DFT results

formula, case, functional, result
m-ZrO2, "substitutional Y impurity at the Zr site neighboring a substitutional C impurity at the O site (Y_{Zr}–C_{O}), charge -1, at a 4-fold site of O, C1 symmetry", RPBE at r2SCAN's lattice, bond length C-O (at the defect) 1.561 Å
adsorbate-free Ta (110) facet, "C atom (bonded to O and 2 C, and to Ta of the surface; one of 2 alike) of intact adsorbed hexafluoroacetylacetone (enol), coverage 0.81 per nm²", r2SCAN+rVV10, bond length C-O 1.47 Å; shortest bond length C-C 1.50 Å; longest bond length C-C 1.51 Å; bond length C-Ta (to the surface) 2.20 Å; height above the adsorbate-free surface's top heavy atom 2.0 Å